First-principles data

crystal  space group  case  theory  remark  result
gaseous WI3  -  p = 10 Pa, p(N₂) = 100 Pa  unimolecular rate theory on ωB97M(2)//PBE0-D3(BJ)  the same calculation in ωB97M-V missed its lab check on main-group rates  log10 of an upper bound on the summed rates of all one-step unimolecular decomposition channels in s⁻¹ at 100 °C -27.6; log10 of an upper bound on the summed rates of all one-step unimolecular decomposition channels in s⁻¹ at 200 °C -19.2; log10 of an upper bound on the summed rates of all one-step unimolecular decomposition channels in s⁻¹ at 300 °C -13.8; log10 of an upper bound on the summed rates of all one-step unimolecular decomposition channels in s⁻¹ at 400 °C -10.1
P42/nmc HfO₂ containing 3.12 cation% Si and non-compensating O vacancies on 1.56% of the O sublattice  -  cell and ions relaxed to zero stress, single Hf₃₁SiO₆₃ SQS cell  HSE06 on r2SCAN+rVV10 geometries  not checked against measurements  calculated band gap Eg (counting any defect levels) 2.49 eV
silicon nitride wet-etch step in which water, aided by HF, cleaves the Si-N bond of the model cluster Si(NH₂)₃-N(SiH₃)₂ in aqueous solution  -  associative attack at 1 molar etchant, with 3 more water molecules included explicitly  LC-ωPBE-D3(BJ)/SMD//B3LYP-D4  this method missed its lab check  Gibbs free energy change for forming the third intermediate (adduct) from the isolated reactants at 25 °C -70.1 kJ/mol; ΔG(TS4) vs. separated reactants (Si-O formation, 25 °C) 7.3 kJ/mol; relative Gibbs energy of intermediate 4 (adduct, 25 °C, separated reactants taken as zero) -13.8 kJ/mol; TS5 Gibbs energy minus the sum of the isolated reactant Gibbs energies (2 H transfers, T = 25 °C) -10.0 kJ/mol; ΔG of the fifth intermediate (adduct) vs. separated reactants at 25 °C -81.8 kJ/mol; Gibbs energy of the sixth transition state relative to the separated reactants (2 H transfers, 25 °C) 4.6 kJ/mol
Al₃Zr  I4/mmm, no. 139  anti-site disordering, D023 phase, LRO parameter η = 0.00, with 1 fully ordered and 0 fully disordered  LDA on PBEsol geometries  the lattice partly rebuilt itself on relaxing; a cell changed shape, which a film might not allow  N(EF) 0.52 states/(eV atom); per-atom energy increase over the pristine crystal 0.299 eV per atom
interstitial F in amorphous In-Zn oxide (In:Zn = 1:1)  -  at a site where it rests at charge -1 as a fluoride ion, with F bonded to Zn at 2.00 Å, Zn at 2.11 Å, Zn at 2.27 Å, Fermi level at the conduction band minimum, against ½F2  HISS  a learned potential made the glass; not checked against measurements; one site in one model  E_f (q = -1) -3.15 eV
gaseous Ga(GeH3)Cl2  -  name: dichloro(germyl)gallium  binary-encounter-Bethe (BEB) theory on Hartree-Fock orbitals with an ωB97M-V threshold  not checked against measurements  electron-impact TICS at 12 eV 0.227 Å²; electron-impact TICS at 15 eV 1.79 Å²; electron-impact TICS at 20 eV 5.18 Å²; electron-impact TICS at 30 eV 9.51 Å²; electron-impact TICS at 50 eV 12.7 Å²; electron-impact TICS at 70 eV 13.1 Å²
gas-phase reaction Al(iPr-amd)I2 → Al(CH3CH(CH3)NC(CH3)NCHCH3)I2 + CH3  -  iPr-amd: N,N'-diisopropylacetamidinate  a collision-limit estimate on r2SCAN-D4//PBE0-D3(BJ) with Lindemann falloff  not checked against measurements  log10 of an upper bound on the rate constant in s⁻¹ at 300 °C, in 100 Pa of N₂ -6.0
Si(111), with one OH on each top Si atom  -  reaction O-H* + MoO2Cl2 → O-MoO2Cl* + HCl (first ligand exchange), 1.15 nm² surface cell  r2SCAN+rVV10  this method missed its lab check on barriers  activation energy with respect to the adsorbed reactant 0.86 eV; ETS relative to separated reactants -0.10 eV; reverse activation energy from the adsorbed products 0.66 eV; overall reaction barrier, maximum energy rise from any state to a subsequent state, including product desorption 0.86 eV